Simulation summary

| formula | symmetry | functional | remark | energy of mixing from BaMnAl3 and BaMnIn3 in the Pm-3m structure [meV/atom] |
|---|---|---|---|---|
| tetragonal Al1 Ba1 In2 Mn1 | P4/mmm | r2SCAN+rVV10 | doubtful: the cell and its end members may not have kept one structure | 94.92 |